amorphous In-Ga mixed oxide with a molar In-to-Ga ratio of 2:1, Ga atom (bonded to 5 O; 3.04 Å from the defect) at interstitial H (charge -1; as H on metal; nearest metals Ga at 1.7 Å, In at 1.9 Å, Ga at 3.0 Å, In at 3.2 Å and In at 3.4 Å) by LAK on r2SCAN geometries (remark: such values missed their lab check; a learned potential made the glass; the structure isn't a minimum in HSE06; usually not the lowest form at this charge) -> quadrupole coupling C_Q of ⁷¹Ga -21.9 MHz
amorphous Ga2O3, Ga atom (bonded to 5 O at 1.86 to 2.01 Å), defect-free, quenched sample 5 by HSE06 on r2SCAN geometries (remark: such values missed their lab check; a learned potential made the glass) -> quadrupole coupling C_Q of ⁷¹Ga 18.1 MHz
amorphous Ga-Zn oxide (Ga:Zn = 5:1), Ga atom (bonded to 4 O at 1.83 to 1.88 Å), defect-free, quenched sample 4 by r2SCAN (remark: such values missed their lab check; a learned potential made the glass) -> quadrupole coupling C_Q of ⁷¹Ga -14.4 MHz, field-gradient asymmetry η 0.65
amorphous In-Ga oxide (In:Ga = 1:2), Ga atom (bonded to 5 O; 2.62 Å from the defect) at an O vacancy holding one H (charge -1; as H on metal; the missing O was bonded to 2 In and 1 Ga; nearest metals In at 1.9 Å, In at 1.9 Å, Ga at 1.9 Å, In at 3.3 Å and Ga at 3.5 Å) by LAK on r2SCAN geometries (remark: such values missed their lab check; a learned potential made the glass; metals trap two of the electrons, and in HSE06 such forms are almost never as stable as charge +1; the sign means little, as η is near 1) -> quadrupole coupling C_Q of ⁷¹Ga -22.3 MHz
amorphous Ga-Zn mixed oxide with a molar Ga-to-Zn ratio of 2:1, Ga atom (bonded to 5 O; 3.61 Å from the defect) at interstitial H (charge -1; as H on metal; nearest metals Ga at 1.7 Å, Ga at 1.8 Å, Zn at 2.7 Å, Zn at 3.0 Å and Ga at 3.1 Å) by LAK on r2SCAN geometries (remark: such values missed their lab check; a learned potential made the glass; usually not the lowest form at this charge) -> quadrupole coupling C_Q of ⁷¹Ga 25.4 MHz
amorphous Ga-Zn mixed oxide with a molar Ga-to-Zn ratio of 1:2, Ga atom (neighbours O at 1.85, 1.86 and 1.93 Å; H at 1.54 Å; nearest metal Ga at 3.03 Å; 1.54 Å from the defect) at an O vacancy holding one H (charge -1; as H on metal; the missing O was bonded to 1 Ga and 3 Zn; nearest metals Zn at 1.8 Å, Zn at 1.9 Å, Zn at 1.9 Å, Ga at 2.3 Å and Zn at 3.2 Å) by LAK on r2SCAN geometries (remark: such values missed their lab check; a learned potential made the glass; metals trap two of the electrons, and in HSE06 such forms are almost never as stable as charge +1) -> quadrupole coupling C_Q of ⁷¹Ga -21.5 MHz, field-gradient asymmetry η 0.86
amorphous InGaZnO_x (In/Ga/Zn molar ratio 4/2/3), Ga atom (neighbours O at 1.91, 1.93, 1.98, 2.00 and 2.13 Å; H at 1.73 Å; nearest metal Ga at 2.72 Å; 1.73 Å from the defect) at an O vacancy with one H 2.8 Å away (charge -1; as H on metal; the missing O was bonded to 3 In; the metals nearest to the vacant site are In at 1.9 Å, In at 2.0 Å, In at 2.5 Å, In at 3.1 Å and In at 3.2 Å) by r2SCAN (remark: such values missed their lab check; a learned potential made the glass; metals trap two of the electrons, and in HSE06 such forms are almost never as stable as charge +1) -> quadrupole coupling C_Q of ⁷¹Ga -15.3 MHz, field-gradient asymmetry η 0.37
amorphous InGaZnO_x (In/Ga/Zn molar ratio 2/3/1), Ga atom (bonded to 5 O at 1.85 to 2.14 Å), sample 3, generated by quenching, no defect introduced by r2SCAN (remark: such values missed their lab check; a learned potential made the glass) -> quadrupole coupling C_Q of ⁷¹Ga -14.6 MHz, field-gradient asymmetry η 0.70
amorphous InGaZnO_x (In/Ga/Zn molar ratio 1/1/2), Ga atom (bonded to 4 O and 1 H; to 4 O without the defect; 1.72 Å from the defect) at an O vacancy holding one H (charge -1; as H on metal; the missing O was bonded to 1 In, 1 Ga and 2 Zn; nearest metals In at 1.7 Å, Zn at 2.1 Å, Zn at 2.2 Å, Ga at 2.6 Å and Ga at 3.5 Å) by LAK on r2SCAN geometries (remark: such values missed their lab check; a learned potential made the glass; metals trap two of the electrons, and in HSE06 such forms are almost never as stable as charge +1) -> quadrupole coupling C_Q of ⁷¹Ga -16.3 MHz
amorphous InGaZnO_x (In/Ga/Zn molar ratio 1/2/1), Ga atom (bonded to 4 O at 1.81 to 1.88 Å) (the 2nd highest in coupling of 3 such), sample 6, generated by quenching, no defect introduced by HSE06 on r2SCAN geometries (remark: such values missed their lab check; a learned potential made the glass) -> quadrupole coupling C_Q of ⁷¹Ga 12.4 MHz
amorphous In-Ga oxide (In:Ga = 1:5), Ga atom (bonded to 5 O; 2.95 Å from the defect) at an O vacancy holding two H (charge +2; as one H on metal and a hydroxyl; the missing O was bonded to 1 In and 2 Ga; nearest metals Ga at 1.8 Å, Ga at 1.9 Å, In at 2.5 Å, Ga at 3.2 Å and Ga at 3.6 Å) by LAK on r2SCAN geometries (remark: such values missed their lab check; a learned potential made the glass) -> quadrupole coupling C_Q of ⁷¹Ga -5.1 MHz
amorphous In-Ga-Zn oxide (In:Ga:Zn = 3:1:1), Ga atom (bonded to 4 O at 1.83 to 1.85 Å), defect-free, quenched sample 5 by HSE06 on r2SCAN geometries (remark: such values missed their lab check; a learned potential made the glass) -> quadrupole coupling C_Q of ⁷¹Ga -7.5 MHz
amorphous InGaZnO_x (In/Ga/Zn molar ratio 1/3/2), Ga atom (with a share of the trapped electrons; neighbours O at 1.88, 1.90 and 2.03 Å; nearest metal Zn at 2.47 Å; 1.57 Å from the defect) at an O vacancy with one H 3.9 Å away (charge -1; as H on metal; the missing O was bonded to 1 Ga and 3 Zn; the metals nearest to the vacant site are Ga at 1.6 Å, Zn at 1.6 Å, Ga at 2.0 Å, Ga at 3.2 Å and Ga at 3.3 Å) by HSE06 on r2SCAN geometries (remark: such values missed their lab check; a learned potential made the glass; it may ionize in a larger cell; metals trap two of the electrons, and in HSE06 such forms are almost never as stable as charge +1; the sign means little, as η is near 1) -> quadrupole coupling C_Q of ⁷¹Ga -22.9 MHz, field-gradient asymmetry η 0.87
amorphous InGaZnO_x (In/Ga/Zn molar ratio 3/2/1), Ga atom (bonded to 4 O; 3.32 Å from the defect) at interstitial H (charge -1; as H on metal; nearest metals In at 1.9 Å, In at 1.9 Å, Zn at 2.3 Å, In at 2.7 Å and Ga at 3.3 Å) by LAK on r2SCAN geometries (remark: such values missed their lab check; a learned potential made the glass; usually not the lowest form at this charge; the sign means little, as η is near 1) -> quadrupole coupling C_Q of ⁷¹Ga 16.3 MHz
amorphous InGaZnO_x (In/Ga/Zn molar ratio 1/4/1), Ga atom (bonded to 5 O at 1.86 to 2.09 Å), sample 7, generated by quenching, no defect introduced by HSE06 on r2SCAN geometries (remark: such values missed their lab check; a learned potential made the glass) -> quadrupole coupling C_Q of ⁷¹Ga -10.3 MHz
amorphous InGaZnO_x (In/Ga/Zn molar ratio 2/1/2), Ga atom (bonded to 4 O at 1.85 to 1.92 Å), sample 7, generated by quenching, no defect introduced by HSE06 on r2SCAN geometries (remark: such values missed their lab check; a learned potential made the glass) -> quadrupole coupling C_Q of ⁷¹Ga 9.5 MHz
amorphous InGaZnO_x (In/Ga/Zn molar ratio 5/1/3), Ga atom (bonded to 4 O; 2.84 Å from the defect) at interstitial H (charge +1; as a hydroxyl; nearest metals Ga at 2.3 Å, In at 2.5 Å, Ga at 2.8 Å, In at 2.9 Å and Zn at 3.0 Å) by r2SCAN (remark: such values missed their lab check; a learned potential made the glass; includes a lasting rearrangement of the glass) -> quadrupole coupling C_Q of ⁷¹Ga 17.1 MHz, field-gradient asymmetry η 0.81
amorphous In-Ga mixed oxide with a molar In-to-Ga ratio of 3:1, Ga atom (bonded to 4 O; 3.74 Å from the defect) at an O vacancy with one H 3.6 Å away (charge -1; as H on metal; the missing O was bonded to 3 In and 1 Ga; the metals nearest to the vacant site are Ga at 1.3 Å, In at 1.7 Å, In at 2.6 Å, In at 2.6 Å and In at 3.7 Å) by HSE06 on r2SCAN geometries (remark: such values missed their lab check; a learned potential made the glass; metals trap two of the electrons, and in HSE06 such forms are almost never as stable as charge +1) -> quadrupole coupling C_Q of ⁷¹Ga 22.1 MHz
amorphous In-Ga mixed oxide with a molar In-to-Ga ratio of 1:1, Ga atom (with a share of the trapped electrons; neighbours O at 1.89, 1.89 and 1.96 Å; nearest metal Ga at 2.66 Å; 1.53 Å from the defect) at an O vacancy (charge 0; the missing O was bonded to 3 Ga; nearest metals Ga at 1.5 Å, Ga at 1.6 Å, Ga at 2.4 Å, In at 3.4 Å and Ga at 3.4 Å) by r2SCAN (remark: such values missed their lab check; a learned potential made the glass; the sign means little, as η is near 1) -> quadrupole coupling C_Q of ⁷¹Ga 14.5 MHz, field-gradient asymmetry η 1
amorphous Ga-Zn mixed oxide with a molar Ga-to-Zn ratio of 1:1, Ga atom (bonded to 4 O; 3.96 Å from the defect) at an O vacancy (charge 0; the missing O was bonded to 2 Ga and 1 Zn; nearest metals Ga at 1.5 Å, Ga at 1.7 Å, Zn at 2.5 Å, Ga at 3.5 Å and Ga at 3.8 Å) by HSE06 on r2SCAN geometries (remark: such values missed their lab check; a learned potential made the glass) -> quadrupole coupling C_Q of ⁷¹Ga -17.6 MHz
amorphous form of InGaZnO₄, Ga atom (bonded to 5 O; 3.56 Å from the defect) at an O vacancy holding one H (charge -1; as H on metal; the missing O was bonded to 2 In and 1 Zn; nearest metals In at 1.8 Å, In at 1.9 Å, Zn at 2.2 Å, Ga at 2.8 Å and Ga at 3.0 Å) by HSE06 on r2SCAN geometries (remark: such values missed their lab check; a learned potential made the glass; the structure isn't a minimum in HSE06; it may ionize in a larger cell; metals trap two of the electrons, and in HSE06 such forms are almost never as stable as charge +1) -> quadrupole coupling C_Q of ⁷¹Ga 14.5 MHz
amorphous InGaZnO_x (In/Ga/Zn molar ratio 4/1/1), Ga atom (bonded to 5 O; 2.47 Å from the defect) at an O vacancy holding two H (charge 0; as two H on metals; the missing O was bonded to 3 In and 1 Zn; nearest metals In at 2.2 Å, Zn at 2.2 Å, In at 2.3 Å, In at 2.5 Å and Ga at 3.2 Å) by HSE06 on r2SCAN geometries (remark: such values missed their lab check; a learned potential made the glass) -> quadrupole coupling C_Q of ⁷¹Ga 20.6 MHz
amorphous InGaZnO_x (In/Ga/Zn molar ratio 10/1/1), Ga atom (with a share of the trapped electrons; neighbours O at 1.85, 1.87 and 1.96 Å; nearest metal In at 2.70 Å; 1.87 Å from the defect) at an O vacancy holding one H (charge -1; as H on metal; the missing O was bonded to 3 In and 1 Ga; nearest metals In at 1.8 Å, Ga at 1.9 Å, In at 2.4 Å, In at 2.8 Å and In at 3.4 Å) by LAK on r2SCAN geometries (remark: such values missed their lab check; a learned potential made the glass; it may ionize in a larger cell; metals trap two of the electrons, and in HSE06 such forms are almost never as stable as charge +1; the sign means little, as η is near 1) -> quadrupole coupling C_Q of ⁷¹Ga 17.8 MHz, field-gradient asymmetry η 0.94